Task: estimate the r2SCAN on HSE06 geometries result for substitutional C on the N site next to substitutional S on the N site in wurtzite aluminum nitride (charge +1, spin 1/2, about Cs symmetry, nucleus: Al with 4 N at 1.88 to 1.90 Å, 4.76 Å from the atom with the most spin, mean of 2 alike).
Answer: e²qQ/h of ²⁷Al 2.46 MHz and Voronoi spin population of the atom 0.004 electrons

Q: What does DFT-HSE06 give for substitutional Mn on the Al site in sapphire (aluminum oxide) (charge +1, spin 3/2, about C3 symmetry, nucleus: Al with 6 O at 1.84 to 2.02 Å, 3.57 Å from the atom with the most spin, mean of 3 alike)?
A: The e²qQ/h of ²⁷Al is 3.18 MHz, the asymmetry of the EFG tensor is 0.17, the Voronoi spin population of the atom is 0.002 electrons, the l = 0 projected spin population in the atom's PAW sphere is 0.001 electrons and the local p-channel spin population (PAW-sphere projection) is 0.001 electrons.